{"compound": "MoNCl₄(a) + H(a) → MoNCl₃(a) + HCl(a) step on a β-Mo₂N(001) slab with both Mo and N in the terminating layer", "method": "rev-vdW-DF2", "remark": "this method missed its lab check; the saddle is only one stage's, and another may be higher; DFT didn't follow the whole path; the saddle is mainly another motion than the bond's breaking", "activation energy relative to the separately adsorbed reactants [eV]": 2.48}
{"compound": "conversion of adsorbed TaF₅ and adsorbed SiI₃ into adsorbed TaF₄ and adsorbed SiFI₃ on Si-terminated TaSi₂(101̄2)", "method": "optB88-vdW//rev-vdW-DF2", "remark": "the same calculation in rev-vdW-DF2 missed its lab check; further bonds break past the saddle", "activation energy relative to the separately adsorbed reactants [eV]": 0.67}